Formula, Space group, Case, Method, Result
alpha-stannous oxide, P4/nmm, "Tl_Sn, 25% Tl doping", r2SCAN+rVV10, density of states within about 0.4 eV of the Fermi energy 0.158 states/eV per atom
TaWMo2, P4/mmm, "neutral V_W, 32 atoms per supercell", HSE06 hybrid DFT, density of states within about 0.4 eV of the Fermi energy 0.500 states/eV per atom
CaInN, P4/nmm, -, r2SCAN meta-GGA, density of states within about 0.4 eV of the Fermi energy 0.098 states/eV per atom
CuInCrS4, Imma, -, r2SCAN+rVV10, density of states within about 0.4 eV of the Fermi energy 0.512 states/eV per atom; spin polarization ratio near the Fermi energy 46.19 %; highest spin magnetic moment among all atomic sites 2.806 μ_B
Heusler FeCo2In, -, -, OFR2, density of states within about 0.4 eV of the Fermi energy 0.569 states/eV per atom; spin polarization ratio near the Fermi energy -21.85 %; highest spin magnetic moment among all atomic sites 2.862 μ_B
Nb4VN5, P-6m2, -, r2SCAN meta-GGA, density of states within about 0.4 eV of the Fermi energy 0.150 states/eV per atom
Hf2ZrNi4Si4, C2/m, -, HSE12s, density of states within about 0.4 eV of the Fermi energy 0.257 states/eV per atom
Co5Cu2, P3m1, -, r2SCAN meta-GGA, density of states within about 0.4 eV of the Fermi energy 0.669 states/eV per atom; spin polarization ratio near the Fermi energy -59.49 %; highest spin magnetic moment among all atomic sites 1.892 μ_B